DFT results

C2H4N2Te2 [P21/c] by HSE06+D3 (remark: doubtful) => hole mass (harmonic mean over directions) 1.056 m_e
ClCr₂ISe₂ [Pmm2, orthorhombic] by r2SCAN+rVV10 => largest spin moment on one atom 3.153 μB
PbTe₂Zn [R-3m, rhombohedral] by SCAN => density of states within about 0.2 eV of the Fermi level 0.156 states/eV per atom, mean Fermi velocity 5.734 10⁵ m/s
FeRe₅ [Cmmm, orthorhombic], with the lattice vectors of Mn₅Fe by LDA (remark: doubtful: a control may not isolate what it is meant to, or may not be quite as described) => density of states within about 0.2 eV of the Fermi level 0.951 states/eV per atom
CFe₂ScTi [P4/mmm, tetragonal], with the lattice vectors of ScMnFe₂C by HSE03 => density of states within about 0.2 eV of the Fermi level 0.429 states/eV per atom, spin polarisation near the Fermi level -8.88 %, largest spin moment on one atom 2.606 μB
FeLu₃O₆ [Cmc2₁, orthorhombic] by r2SCAN (remark: doubtful) => hole mass (harmonic mean over directions) 1.764 m_e
LaPRh [P6₃/mmc, hexagonal] by HSE06 (remark: doubtful: it includes the strain energy of another functional's geometry) => formation energy -1.4 eV per atom
InKO₂ [R-3m, rhombohedral] by r2SCAN => volume 17 Å³ per atom
HgMgSe₄Sn₂ [P2/m, monoclinic] by rMS-RPBEl => density of states within about 0.4 eV of the Fermi level 0.217 states/eV per atom
Br₂ISc [C2/m, monoclinic], (001) in-plane biaxial strain of +2.4% by r2SCAN+D3(BJ) => hole mass (harmonic mean over directions) 0.752 m_e, energy relative to the unstrained cell 5.091 meV/atom, mean in-plane stress, positive in tension 1.045 GPa
C₁₂H₈N₂Se₄ [P-1, triclinic] by rVV10 => bulk modulus 19 GPa
Pt5Ni2Ge4 [P3m1] by mBEEF => density of states within about 0.4 eV of the Fermi level 0.363 states/eV per atom
Al₂OTi₆ [Fm-3m, cubic], with the lattice vectors of Ti₆In₂O by SevenNet-0 (machine-learned potential) => shear modulus (Hill average) 26.64 GPa, Young's modulus (Hill average) 73.33 GPa, elastic constant C11 119.4 GPa, elastic constant C12 88.47 GPa, elastic constant C44 38.31 GPa, Poisson's ratio (Hill average) 0.376
SrIn2O4 [Ama2] by PBEsol => hole mass (harmonic mean over directions) 1.147 m_e
zinc-blende GaN [F-43m], -2.4% uniaxial strain along [110], other dimensions held by PBEsol => energy relative to the unstrained cell 8.635 meV/atom, uniaxial stress, positive in tension -9.186 GPa
B₃InN₄ [Cm, monoclinic] by MACE-MPA-0 (machine-learned potential) => volume 11 Å³ per atom